Computed values

the [Pd(C$_2$O$_4$)(H$_2$O)$_2$] species in an aqueous medium (square planar, singlet, ligand bound by 2 carboxyl O; ligand, in any protonation state: oxalate) was studied in ωB97M-V/SMD//B3LYP-D4 with no outer waters, where its Wiberg bond order from Pd to the ligand's carboxyl O equals 0.42 and its Wiberg bond order from Pd to water equals 0.26.